Simulation summary

With r2SCAN+rVV10, we obtain for monoclinic NbOI3 (niobium oxide triiodide) (C2) (calculated at 300 K) an upper cut-off frequency enclosing 50% of the integrated spectral thermal conductivity κ(ω) for 100 nm grains of 85 1/cm and an upper cut-off frequency enclosing 90% of the integrated spectral thermal conductivity κ(ω) for 100 nm grains of 710 1/cm. With DFT (r2SCAN), we obtain for tetragonal Bi1 In1 Pt2 Ti2 (I-42d) (calculated at 600 K) an upper cut-off frequency enclosing 50% of the integrated spectral thermal conductivity κ(ω) for 100 nm grains of 51 1/cm and an upper cut-off frequency enclosing 90% of the integrated spectral thermal conductivity κ(ω) for 100 nm grains of 104 1/cm. With DFT (r2SCAN), we obtain for triclinic S8 V7 (P-1) (calculated at 300 K) an upper cut-off frequency enclosing 50% of the integrated spectral thermal conductivity κ(ω) for 100 nm grains of 89 1/cm and an upper cut-off frequency enclosing 90% of the integrated spectral thermal conductivity κ(ω) for 100 nm grains of 171 1/cm. With r2SCAN+rVV10, we obtain for Pd(AsF6)2 (P-1) (at 300 K) an upper cut-off frequency enclosing 50% of the integrated spectral thermal conductivity κ(ω) for 100 nm grains of 45 1/cm and an upper cut-off frequency enclosing 90% of the integrated spectral thermal conductivity κ(ω) for 100 nm grains of 184 1/cm. Calculations on trigonal Mn1 O6 Se1 Sr1 (P312) (calculated at 300 K) with r2SCAN+U yield an upper cut-off frequency enclosing 50% of the integrated spectral thermal conductivity κ(ω) for 100 nm grains of 103 1/cm and an upper cut-off frequency enclosing 90% of the integrated spectral thermal conductivity κ(ω) for 100 nm grains of 353 1/cm. With r2SCAN+rVV10, we obtain for orthorhombic BaCu2SnSe4 (BCTSe) (Ama2) (calculated at 300 K) an upper cut-off frequency enclosing 50% of the integrated spectral thermal conductivity κ(ω) for 100 nm grains of 32 1/cm and an upper cut-off frequency enclosing 90% of the integrated spectral thermal conductivity κ(ω) for 100 nm grains of 60 1/cm. Calculations on monoclinic Cr1 F4 Mg1 (C2/c) (calculated at 300 K) with r2SCAN+U yield an upper cut-off frequency enclosing 50% of the integrated spectral thermal conductivity κ(ω) for 100 nm grains of 89 1/cm and an upper cut-off frequency enclosing 90% of the integrated spectral thermal conductivity κ(ω) for 100 nm grains of 320 1/cm. With DFT (r2SCAN), we obtain for triclinic La1 O2 (P-1) (calculated at 300 K) an upper cut-off frequency enclosing 50% of the integrated spectral thermal conductivity κ(ω) for 100 nm grains of 69 1/cm and an upper cut-off frequency enclosing 90% of the integrated spectral thermal conductivity κ(ω) for 100 nm grains of 202 1/cm.